Crystal & Case & Functional & Remark & Decadic logarithm of the uptake rate ratio r(Mo(110))/r(Si3N4) at 150 °C & Decadic logarithm of the uptake rate ratio r(Mo(110))/r(Si3N4) at 250 °C & Decadic logarithm of the uptake rate ratio r(Mo(110))/r(Si3N4) at 350 °C \\
\hline
bare Mo(110) versus amorphous Si3N4 with 4.3 NH2 and 4.3 NH per nm² & initial uptake of bis(cyclopentadienyl)dihydridomolybdenum after the inhibitor aniline (100 Pa; a full layer wherever it stays), precursor at 10 Pa & transition-state theory on rev-vdW-DF2//r2SCAN+rVV10 (no better than guessing on published processes) & this method missed its lab check on sticking probabilities; first steps on ideal surfaces, not a film's selectivity; one patch of a glass that a learned potential made; the slab has a lower form; this approach missed its lab check on selectivity; uptake on Mo(110) is rough & -1.5 & -1.2 & -0.9 \\